DFT results

LAK with a full core hole on r²SCAN geometries run on amorphous In-Ga-Zn oxide (In:Ga:Zn = 5:1:6), O atom (of those within 4 Å) whose 1s level changes most at an O vacancy (charge +2) (remark: such values missed their lab check; a learned potential made the glass; some sites aren't minima in HSE06; some sites include a lasting rearrangement of the glass) finished: center of gravity of the O K-edge absorption spectrum between 528 and 548 eV (broadened by 1 eV, calibrated against the measured peak of ZnO, highest of 16 sites) = 538.83 eV, O K-edge NEXAFS centroid variability between sites (1 SD, n = 16) = 0.26 eV, O K-edge XANES onset energy shift with respect to the same atom in the defect-free host, 16-site average = -0.45 eV, displacement of the oxygen K-edge absorption threshold energy from the same atom's defect-free value, minimum over 16 sites = -1.34 eV, edge-onset shift ΔE in the O K-edge absorption spectrum versus the same atom in the defect-free host, highest of 16 sites = -0.01 eV, O K-edge onset shift std. dev. (1σ, 16 sites) = 0.39 eV